DFT results

Crystal  Space group  Case  Method  Remark  Energy of formation [eV]
In3AlNP3  R3m  neutral vacancy on the P sublattice (site 2 of 6), 48-atom cell, chemical potentials of the pure elements  DFT (r2SCAN)  -  4.02
CrPd2O6  -  neutral vacancy on the O sublattice (next to 1 Cr and 2 Pd) in a sheet, 27-atom cell, chemical potentials of the pure elements  DFT (PBEsol)  doubtful: the run may have ended in a false, metastable or unconverged electronic or spin state  1.81
ordered Sn0.5Ge0.5Se  P3m1  neutral vacancy on the Ge sublattice (site 2 of 3), 36-atom cell, chemical potentials of the pure elements  PET-MAD-S 1.6 (machine-learned potential)  -  -0.12
BaCoSi  P4/nmm  neutral vacancy on the Ba sublattice, 24-atom cell, chemical potentials of the pure elements  MACE-MPA-0 (machine-learned potential)  -  1.71
ordered InP0.75As0.25  Pmm2  neutral vacancy on the In sublattice (next to 2 As and 2 P), 32-atom cell, chemical potentials of the pure elements  BEEF-vdW  doubtful: it includes the strain energy of another functional's geometry  3.30
Hf3Pd4Ge2Si2  C2/m  neutral Pd vacancy, 33-atom cell, from the pure elements  DFT (PBEsol)  -  1.96
La6AsP2Te3  P-1  neutral vacancy on the Te sublattice (site 1 of 2), 36-atom cell, chemical potentials of the pure elements  DFT (r2SCAN)  -  4.41
Al3As2Sb  P1  neutral vacancy on the Al sublattice (site 5 of 6), 24-atom cell, chemical potentials of the pure elements  PET-OMAD-S+D3(BJ) (machine-learned potential)  -  3.54
Ta4Mo3Ir  Pmmm  neutral vacancy on the Ir sublattice, 32-atom cell, chemical potentials of the pure elements  r²SCAN+SOC  doubtful: it includes the strain energy of another functional's geometry  3.61
CaZn4Al2  I4/mmm  neutral Zn vacancy, 28-atom cell, from the pure elements  MS-PBEl  doubtful: it includes the strain energy of another functional's geometry  0.19
ordered In0.75Al0.25P0.5Sb0.5  Amm2  neutral antisite Al on the In sublattice (site 2 of 2), 32-atom cell, chemical potentials of the pure elements  rev-vdW-DF2  doubtful: it includes the strain energy of another functional's geometry  -0.64
Pt5InBi  P4/mmm  neutral vacancy on the Pt sublattice (10-fold site), 28-atom cell, chemical potentials of the pure elements  hybrid DFT (HSE06)  doubtful: it includes the strain energy of another functional's geometry  0.98
Zr3Pd3Zn2Al  Amm2  neutral native Pd interstitial, 27-atom cell, chemical potentials of the pure elements  DFT (r2SCAN)  -  1.11
TiPt12In3  P4/mmm  neutral vacancy on the In sublattice (site 2 of 2), 32-atom cell, chemical potentials of the pure elements  OFR2  doubtful: it includes the strain energy of another functional's geometry  3.05
Na2CdSnBr6  R3  neutral native Br interstitial, 30-atom cell, chemical potentials of the pure elements  DFT-LDA  doubtful: it includes the strain energy of another functional's geometry  -0.11
ordered Sc0.5Ga0.5N  R-3m  neutral vacancy on the Sc sublattice, 28-atom cell, chemical potentials of the pure elements  DFT (PBEsol)  doubtful  8.59